Calculations on Si on Zr's site next to Y on Zr's site in monoclinic ZrO2 (P21/c) (charge 0, spin 1/2, about C1 symmetry, nucleus: Zr with 7 O at 2.05 to 2.22 Å, 2.19 Å from the atom with the most spin) with hybrid DFT (HSE06) (remark: a lower, rearranged state exists) yield a spin-up minus spin-down electron count in the atom's Voronoi cell of -0.016 electrons, an atomic s spin population ρ_s (PAW sphere) of -0.003 electrons, an integrated p spin density inside the atomic PAW sphere of -0.001 electrons and a d-orbital spin population in the atom's PAW sphere of -0.012 electrons. Calculations on a scandium–nitrogen defect pair (Sc_Hf–N_O) in baddeleyite-type hafnium oxide (charge +1, spin 1/2, on the O site with 3 Hf at a mean 2.08 Å, about C1 symmetry, nucleus: Hf with 6 O at 2.05 to 2.24 Å and 1 N at 2.22 Å, 2.22 Å from the atom with the most spin) with PBEsol on HSE06 geometries yield a spin-up minus spin-down electron count in the atom's Voronoi cell of -0.002 electrons. With PBEsol on HSE06 geometries, we obtain for Cd on Si's site in β-Si3N4 (P63/m) (charge -1, spin 1/2, about Cs symmetry, nucleus: Cd with 4 N at 2.04 to 2.14 Å, part of the defect, 2.14 Å from the atom with the most spin) a spin-up minus spin-down electron count in the atom's Voronoi cell of 0.011 electrons. Calculations on a tantalum–carbon defect pair (Ta_Hf–C_O) in HfZrO4 (HZO) (Pc) (polar orthorhombic phase, Hf and Zr in alternate (001) planes, charge 0, spin 1/2, on the O site with 2 Hf and 1 Zr at a mean 2.11 Å, about C1 symmetry, nucleus: Zr with 6 O at 2.04 to 2.30 Å and 1 C at 2.26 Å, 2.26 Å from the atom with the most spin) with DD-PBE0 on HSE06 geometries (remark: this charge is never the stable one) yield a spin-up minus spin-down electron count in the atom's Voronoi cell of 0.007 electrons. With r2SCAN on HSE06 geometries, we obtain for a sulfur–beryllium defect pair (S_C–Be_Si) in 4H-silicon carbide (P6_3mc) (4H polytype, charge +1, spin 1/2, on the hexagonal site of Si and the quasi-cubic site of C, about C1 symmetry, nucleus: Si with 4 C at 1.87 to 1.89 Å, 1.87 Å from the atom with the most spin, the higher in isotropic coupling's size of 2 such) a spin-up minus spin-down electron count in the atom's Voronoi cell of 0.001 electrons. With PBEsol on HSE06 geometries, we obtain for a silicon–lanthanum defect pair (Si_Hf–La_Hf) in hafnon (hafnium silicate) (charge -2, spin 1/2, about C1 symmetry, nucleus: Si with 3 O at 1.71 to 1.77 Å, part of the defect and with the most spin) a spin-up minus spin-down electron count in the atom's Voronoi cell of 0.579 electrons. Calculations on a vacancy–zirconium defect pair (Vac_O–Zr_Y) in cubic yttrium oxide (charge 0, spin 1/2, on the Y site with 6 O at a mean 2.28 Å, about C1 symmetry, nucleus: Y with 5 O at 2.22 to 2.35 Å, 3.76 Å from the atom with the most spin) with DD-PBE0 on HSE06 geometries yield a spin-up minus spin-down electron count in the atom's Voronoi cell of 0.037 electrons. Calculations on Sc on Al's site in alpha-Al2O3 (R-3c) (charge -1, spin 1/2, about C1 symmetry, nucleus: Sc with 6 O at 2.04 to 2.19 Å, part of the defect and with the most spin) with hybrid DFT (HSE06) yield a spin-up minus spin-down electron count in the atom's Voronoi cell of 0.729 electrons, an atomic s spin population ρ_s (PAW sphere) of 0.012 electrons, an integrated p spin density inside the atomic PAW sphere of 0.012 electrons and a d-orbital spin population in the atom's PAW sphere of 0.710 electrons. With r2SCAN on HSE06 geometries, we obtain for a sulfur–platinum defect pair (S_Si–Pt_Si) in silicon-I (charge 0, spin 1, about C3v symmetry, nucleus: Pt with 3 Si at 2.32 to 2.33 Å and 1 S at 2.42 Å, part of the defect and with the most spin) (remark: the ground state is unsure; sensitive to the k-mesh) a spin-up minus spin-down electron count in the atom's Voronoi cell of 0.444 electrons. Calculations on a substitutional cobalt impurity at the silicon site (Co_Si) in zinc-blende SiGe (an ordered alloy, charge -1, spin 1, about Cs symmetry, nucleus: Ge with 3 Si at 2.39 to 2.41 Å and 1 Co at 2.41 Å, 2.41 Å from the atom with the most spin) with r2SCAN on HSE06 geometries yield a spin-up minus spin-down electron count in the atom's Voronoi cell of -0.108 electrons. With hybrid DFT (HSE06), we obtain for a hydrogen–sulfur defect pair (H_i–S_As) in zinc-blende gallium arsenide (F-43m) (charge +1, spin 1/2, about C3v symmetry, nucleus: Ga with 1 H at 1.76 Å and 3 As at 2.42 Å, 3.36 Å from the atom with the most spin) (remark: this charge is never the stable one) a spin-up minus spin-down electron count in the atom's Voronoi cell of 0.154 electrons, an atomic s spin population ρ_s (PAW sphere) of 0.032 electrons, an integrated p spin density inside the atomic PAW sphere of 0.212 electrons and a d-orbital spin population in the atom's PAW sphere of 0.017 electrons. Calculations on a substitutional gold impurity at the gallium site (Au_Ga) in zinc-blende gallium phosphide (F-43m) (charge +1, spin 3/2, about Td symmetry, nucleus: Ga with 4 P at 2.36 Å, 9.44 Å from the atom with the most spin, mean of 4 alike) with r2SCAN on HSE06 geometries (remark: the ground state is unsure) yield a spin-up minus spin-down electron count in the atom's Voronoi cell of 0.000 electrons. With PBEsol on HSE06 geometries, we obtain for a substitutional platinum impurity at the aluminum site (Pt_Al) in wurtzite aluminum nitride (P6_3mc) (charge -1, spin 1, about Cs symmetry, nucleus: Pt with 4 N at 2.11 to 2.17 Å, part of the defect and with the most spin) a spin-up minus spin-down electron count in the atom's Voronoi cell of 1.002 electrons. Calculations on a substitutional cobalt impurity at the lanthanum site (Co_La) in A-type lanthanum oxide (charge -1, spin 3/2, about C3v symmetry, nucleus: La with 7 O at 2.37 to 2.84 Å, 3.92 Å from the atom with the most spin, mean of 6 alike) with PBEsol on HSE06 geometries yield a spin-up minus spin-down electron count in the atom's Voronoi cell of 0.005 electrons. Calculations on a tin-vacancy complex (Vac_C–Sn_C) in C (carbon) (Fd-3m) (charge 0, spin 1, about D3d symmetry, nucleus: C with 4 C at 1.51 to 1.56 Å, 1.51 Å from the atom with the most spin, mean of 12 alike) with r2SCAN on HSE06 geometries yield a spin-up minus spin-down electron count in the atom's Voronoi cell of 0.004 electrons. With PBEsol on HSE06 geometries, we obtain for niobium at a substitutional site (Nb_Ge) in diamond-cubic germanium (Fd-3m) (at the measured lattice, charge -1, spin 1, about Td symmetry, nucleus: Ge with 3 Ge at 2.44 Å and 1 Nb at 2.53 Å, 2.53 Å from the atom with the most spin, mean of 4 alike) a spin-up minus spin-down electron count in the atom's Voronoi cell of 0.047 electrons.